The (11-20) surface plane of potassium dichloroiodate(I) (space group P6<sub>3</sub>/mmc) (slab thickness = 12.5 Å) was studied in LDA, where its surface energy equals 0.17 J/m².